- Mg3BN3 (magnesium boron nitride) (P4/mmm), Mg-site Au (AuMg) (5-fold site), substituted fraction x = 1/24: AM05 (remark: doubtful) net spin moment of the cell 0.000 μB, largest spin moment on one atom 0.000 μB
- ordered Mg0.2Zn0.8O (Immm), Zn-site Ag (AgZn) (site 2 of 2), substituted fraction x = 1/20: PBEsol net spin moment of the cell 1 μB, largest spin moment on one atom 0.370 μB
- ZrS2Br2, S-site Sb (SbS) (site 1 of 2) in a sheet, with 25% antimony: r2SCAN net spin moment of the cell 1 μB, largest spin moment on one atom 0.175 μB
- ordered AlP0.25As0.75 (R3m), neutral vacant Al site (VAl) (site 1 of 4), supercell size: 32 atoms: LDA (remark: doubtful) net spin moment of the cell 0.153 μB, largest spin moment on one atom 0.022 μB
- SrRuOsO6 (P312), O-site N (NO), with 2.78% nitrogen: r2SCAN (remark: doubtful) net spin moment of the cell 1 μB, largest spin moment on one atom 1.458 μB
- CsK2Cu3Sb2 (R-3m), neutral vacant Sb site (VSb), supercell size: 32 atoms: r²SCAN+D3(BJ) (remark: doubtful: the moment doesn't fit the electron count, so bands are partly filled on this k-mesh) net spin moment of the cell 0.750 μB, largest spin moment on one atom 0.023 μB
- chalcopyrite silver indium selenide, Ag-site Ta (TaAg), substituted fraction x = 1/8: r²SCAN+D3(BJ) (remark: doubtful: the moment doesn't fit the electron count, so bands are partly filled on this k-mesh) net spin moment of the cell 0.815 μB, largest spin moment on one atom 0.635 μB
- CuBC4N4 (P-43m), V substituting for Cu, 1 in 4: HSE06 net spin moment of the cell 4 μB, largest spin moment on one atom 2.621 μB
- KCdFCl2 (P2_1/m), neutral H at an interstitial site (H_i), supercell size: 30 atoms: optB86b-vdW net spin moment of the cell 1 μB, largest spin moment on one atom 0.286 μB
- Bi2Se3O10 (C2/c), Se-site Au (AuSe) (4-fold site), substituted fraction x = 1/6: PBEsol net spin moment of the cell 3 μB, largest spin moment on one atom 0.426 μB
- Al6As5Sb (R3), Sb-site Sn (SnSb), substituted fraction x = 1/4: r2SCAN (remark: doubtful) net spin moment of the cell 0.449 μB, largest spin moment on one atom 0.060 μB
- ScVP2O8 (C2/m), neutral vanadium interstitial, supercell size: 36 atoms: r²SCAN+D3(BJ) net spin moment of the cell 11 μB, largest spin moment on one atom 2.301 μB
- La2YScO6 (Pm), neutral vacant La site (VLa) (site 2 of 2), supercell size: 30 atoms: LAK net spin moment of the cell 1 μB, largest spin moment on one atom 0.569 μB
- In5GaTeSe5 (P3m1), Ga-site Ge (GeGa), substituted fraction x = 1/4: rVV10 (remark: doubtful: the moment doesn't fit the electron count, so bands are partly filled on this k-mesh) net spin moment of the cell 0.556 μB, largest spin moment on one atom 0.081 μB
- Ba3V2O8 (barium orthovanadate) (R-3m), Ba-site Na (Na_Ba) (6-fold site), substituted fraction x = 1/6: r2SCAN net spin moment of the cell 1 μB, largest spin moment on one atom 0.257 μB
- CrAsSe (Pca21), neutral As interstitial, 24-atom cell: AM05 net spin moment of the cell 21 μB, largest spin moment on one atom 2.919 μB
- LaVO3 (Pnma), Br substituting for O (5-fold site), 1 in 24: HISS (remark: not the ground state) net spin moment of the cell 17 μB, largest spin moment on one atom 2.153 μB
- ScBiTe3, neutral vacant Sc site (VSc) in a sheet, supercell size: 35 atoms: r²SCAN+D3(BJ)-ATM net spin moment of the cell 2.999 μB, largest spin moment on one atom 0.475 μB
- TiMnRhSn (F-43m), neutral vacant Sn site (VSn), supercell size: 32 atoms: r2SCAN (remark: doubtful: the moment doesn't fit the electron count, so bands are partly filled on this k-mesh) net spin moment of the cell 22.11 μB, largest spin moment on one atom 3.277 μB
- KBaCoH6 (F-43m), neutral H interstitial (H_i), supercell size: 36 atoms: r²SCAN+rVV10 net spin moment of the cell 1 μB, largest spin moment on one atom 0.631 μB
- Zn2SiO5 (Imm2), B substituting for Si, 1 in 4: r2SCAN net spin moment of the cell 1 μB, largest spin moment on one atom 0.174 μB
- AgNO3 (silver nitrate) (R-3c), Ag-site Hg (HgAg), substituted fraction x = 1/6: PBEsol (remark: doubtful: the moment doesn't fit the electron count, so bands are partly filled on this k-mesh) net spin moment of the cell 0.895 μB, largest spin moment on one atom 0.250 μB
- In5GaSe4S2 (P3m1), S-site Cl (ClS) (site 2 of 2), substituted fraction x = 1/6: HSE06+D3(BJ) (remark: doubtful) net spin moment of the cell 0.500 μB, largest spin moment on one atom 0.033 μB
- AcTlI, neutral Tl-on-I antisite defect (TlI) in a sheet, supercell size: 24 atoms: r2SCAN net spin moment of the cell 2 μB, largest spin moment on one atom 0.667 μB